{"compound": "Cr2 V1 W1", "space_group": "Fm-3m", "system": "Va_Cr⁰, 32-atom cell", "method": "r²SCAN", "density of states within about 0.4 eV of the Fermi level [states/eV per atom]": 0.694}
{"compound": "Nb1 Rh8", "space_group": "I4/mmm", "system": "(001) face, 7.6 Å film", "method": "HSE12s", "work function [eV]": 4.88}
{"compound": "As5 Ga1 In6 Sb2", "space_group": "Cm", "system": "v_In⁰ (site 6 of 6), 42-atom cell", "method": "HSE", "theoretical widest gap near the Fermi level [eV]": 0.258, "theoretical gap between filled and empty levels [eV]": 0.000}
{"compound": "Ga1 Sc5 Te4", "space_group": "I4/m", "system": "(110) face, 12.9 Å film", "method": "r²SCAN", "density of states within about 0.2 eV of the Fermi level [states/eV per atom]": 0.528}